According to LAK, cubic Cu2TiAl (space group Fm-3m, #225) (remark: not checked against measurements) has an A_FS (sum of spin-up and spin-down) of 26.5 Å⁻², an average carrier speed at the Fermi level of 5.63 ×10⁵ m/s and a density of states at the Fermi level of 0.391 states/(eV atom).
According to LAK, L21 ScNi2Ga (remark: not checked against measurements) has an A_FS (sum of spin-up and spin-down) of 34.8 Å⁻², an average carrier speed at the Fermi level of 4.94 ×10⁵ m/s and a density of states at the Fermi level of 0.598 states/(eV atom).
At the r²SCAN level, cubic Pt7Cu (space group Fm-3m, #225) (remark: not checked against measurements) shows an A_FS (sum of spin-up and spin-down) of 60.7 Å⁻², an average carrier speed at the Fermi level of 5.57 ×10⁵ m/s and a density of states at the Fermi level of 1.24 states/(eV atom).
According to HSE06, tetragonal Mo3B2 (space group P4/mbm, #127) (remark: not checked against measurements) has an A_FS (sum of spin-up and spin-down) of 34.6 Å⁻², an average carrier speed at the Fermi level of 7.05 ×10⁵ m/s and a density of states at the Fermi level of 0.388 states/(eV atom).
At the PBEsol level, monoclinic AuAl (space group P21/m, #11) (remark: not checked against measurements) shows an A_FS (sum of spin-up and spin-down) of 22.5 Å⁻², an average carrier speed at the Fermi level of 11.3 ×10⁵ m/s and a density of states at the Fermi level of 0.223 states/(eV atom).
According to r²SCAN, Al2CuMg (space group Cmcm) (remark: not checked against measurements) has an A_FS (sum of spin-up and spin-down) of 25.2 Å⁻², an average carrier speed at the Fermi level of 10.6 ×10⁵ m/s and a density of states at the Fermi level of 0.264 states/(eV atom).
According to PBEsol, Ni5Al3 (space group Cmmm) (with the a axis shorter than b) (remark: not checked against measurements) has an A_FS (sum of spin-up and spin-down) of 24.6 Å⁻², an average carrier speed at the Fermi level of 4.14 ×10⁵ m/s and a density of states at the Fermi level of 0.500 states/(eV atom).
At the r²SCAN level, hexagonal YNi4B (space group P6/mmm, #191) (remark: not checked against measurements) shows an A_FS (sum of spin-up and spin-down) of 19.2 Å⁻², an average carrier speed at the Fermi level of 4.32 ×10⁵ m/s and a density of states at the Fermi level of 0.364 states/(eV atom).
According to RPBE, L12 MgAg3 (space group Pm-3m) (remark: not checked against measurements) has an A_FS (sum of spin-up and spin-down) of 34.3 Å⁻², an average carrier speed at the Fermi level of 13.3 ×10⁵ m/s and a density of states at the Fermi level of 0.304 states/(eV atom).
At the TASK level, L1₁-ordered PtCu (remark: not checked against measurements) shows an A_FS (sum of spin-up and spin-down) of 36.9 Å⁻², an average carrier speed at the Fermi level of 9.20 ×10⁵ m/s and a density of states at the Fermi level of 0.350 states/(eV atom).
At the LAK level, tetragonal LuPd2Si2 (space group I4/mmm, #139) (remark: not checked against measurements) shows an A_FS (sum of spin-up and spin-down) of 27.7 Å⁻², an average carrier speed at the Fermi level of 7.19 ×10⁵ m/s and a density of states at the Fermi level of 0.408 states/(eV atom).
According to TASK, D011 Al3Ni (remark: not checked against measurements) has an A_FS (sum of spin-up and spin-down) of 19.3 Å⁻², an average carrier speed at the Fermi level of 7.89 ×10⁵ m/s and a density of states at the Fermi level of 0.249 states/(eV atom).
At the TASK level, CsCl-type LuPd (space group Pm-3m) (remark: not checked against measurements) shows an A_FS (sum of spin-up and spin-down) of 36.4 Å⁻², an average carrier speed at the Fermi level of 9.65 ×10⁵ m/s and a density of states at the Fermi level of 0.476 states/(eV atom).
According to PBEsol, L12 VRh3 (remark: not checked against measurements) has an A_FS (sum of spin-up and spin-down) of 33.8 Å⁻², an average carrier speed at the Fermi level of 5.81 ×10⁵ m/s and a density of states at the Fermi level of 0.559 states/(eV atom).
According to PBEsol, Ca (space group Im-3m) (remark: not checked against measurements; the lattice has imaginary phonons at 295 K in one or more functionals) has an A_FS (sum of spin-up and spin-down) of 19.9 Å⁻², an average carrier speed at the Fermi level of 3.62 ×10⁵ m/s and a density of states at the Fermi level of 1.93 states/(eV atom).
At the LAK level, C15 ZrMo2 (remark: not checked against measurements) shows an A_FS (sum of spin-up and spin-down) of 24.9 Å⁻², an average carrier speed at the Fermi level of 6.47 ×10⁵ m/s and a density of states at the Fermi level of 0.487 states/(eV atom).